With DFT-r2SCAN, we obtain for TiGe₂O₆ [Pmn2₁] a computed direct gap E_g^dir of 2.12 eV. Calculations on MoCaKF₅ [Pmmm] (transition: Néel) with r2SCAN linear response yield a linear-response MFA antiferromagnetic transition temperature T_N of 306 K, a Curie-Weiss temperature from linear response of -262 K, a linear-response magnon bandwidth W of 44 meV and a magnon velocity from linear response of 28.7 km/s. Calculations on Fe₂MnLi₃F₁₂ [Imm2] with r2SCAN+U yield a net spin moment of 0.0 μ_B/atom. With r2SCAN+rVV10, we obtain for PdGeF₆ [R3̄] a largest atomic magnetic moment of 1.47 μB, a net magnetization of 0.00 T and a ferromagnetic stabilization energy relative to the lowest competing magnetic order of -2 meV per magnetic atom. With DFT-r2SCAN, we obtain for LiYSi2O6 [C2/c] a density of 3.58 g/cm³, a ΔE vs. competing phases of 64 meV atom⁻¹ and an E_coh of 6.35 eV/atom. Calculations on GaVOs₂ [Fm3̄m] with DFT-r2SCAN yield a modulus of rigidity (G) of 144 GPa and an elastic modulus (E) of 371 GPa. Calculations on gallium(III) sulfide [P2₁/c] with DFT-HSE06 yield a computed direct gap E_g^dir of 3.47 eV. When Ga2S3 (Cc) is measured, the band gap is 3.2 eV. Calculations on MoMgLi₆O₆F₂ [Immm] with DFT-r2SCAN yield a computed bandgap energy of 2.7 eV. Calculations on AuCsO₂ [Immm] with r2SCANh yield a formation enthalpy of -0.9 eV/atom. Calculations on CoMgH₃ [Pm3̄m] (transition: Néel) with PBE+U linear response yield a Curie-Weiss temperature from linear response of -1332 K, a linear-response magnon bandwidth W of 396 meV and a magnon velocity from linear response of 110.4 km/s. Calculations on CoNiO₃ [R3̄] with r2SCAN+rVV10 yield an electronic density of states at the Fermi level N(E_F) of 0.361 per eV per atom. With DFT-r2SCAN, we obtain for Al₃Rh₄Fe [I4/mmm] an atomic volume of 13 Å³ per atom. Calculations on SnTlSbO₆ [P4₂nm] with r2SCAN+rVV10 yield a net spin moment of 0.0 μ_B/atom. With r2SCAN+rVV10, we obtain for Pt₃Tl₂Se₄ [Immm] an atomic volume of 23 Å³ per atom. With r2SCAN0, we obtain for calcite-type aluminum orthoborate a net spin moment of 0.0 μ_B/atom. With r2SCAN+rVV10, we obtain for MgBi₂Te₄ [R3̄m] a net spin moment of 0.0 μ_B/atom. Calculations on SClF₃ [P4̄3m] with r2SCAN+D4 yield an atomic volume of 22 Å³ per atom. Calculations on Han purple [Cmcm] with DFT-r2SCAN yield a largest atomic magnetic moment of 0.70 μB, a net magnetization of 0.00 T and a ferromagnetic stabilization energy relative to the lowest competing magnetic order of -12 meV per magnetic atom. Calculations on AlYC [P4/nmm] with DFT-r2SCAN yield a bulk elastic modulus of 106 GPa. With DFT-PBE, we obtain for C14 Os₂Hf a formation enthalpy of -0.4 eV/atom. With r2SCAN+rVV10, we obtain for V₂ScK₂CsO₈ [P3̄m1] a density of 3.66 g/cm³ and an E_coh of 5.66 eV/atom. Calculations on PbMgCdO4 [Cmc21] with DFT-r2SCAN yield a bulk elastic modulus of 139 GPa. With DFT-r2SCAN, we obtain for ScCsSe₂ [R3̄m] a formation enthalpy of -1.8 eV/atom. Calculations on MoMnB2 [I41md] with DFT-r2SCAN yield a computed bandgap energy of 0.0 eV. With DFT-r2SCAN, we obtain for V₂O₅P [P1̄] a density of 4.36 g/cm³, a ΔE vs. competing phases of 87 meV atom⁻¹, an E_coh of 5.82 eV/atom and an electronic density of states at the Fermi level N(E_F) of 0.28 per eV per atom. With PET-OMAD, we obtain for Co2Nb4O13 [C2/m] a (∂P/∂T)_V at 300 K (MLIP) of 0.62 MPa/K. Calculations on TiCsI₃ [P6₃/mmc] with DFT-r2SCAN yield an atomic volume of 41 Å³ per atom. With r2SCAN+U, we obtain for Mo₃FeO₆ [Pc] an atomic volume of 12 Å³ per atom. Calculations on Bi₂AgO₂I₃ [I4/mmm] with DFT-HSE06 yield a computed bandgap energy of 0.0 eV. Calculations on Mn₄La₅Si₄H₆ [I4/mmm] with DFT-r2SCAN yield an atomic volume of 17 Å³ per atom. Calculations on InZn₂AgS₄ [Pc] with r2SCAN+rVV10 yield an atomic volume of 22 Å³ per atom. With DFT-r2SCAN, we obtain for Sc2MgIr [Fm-3m] a formation enthalpy of -0.6 eV/atom.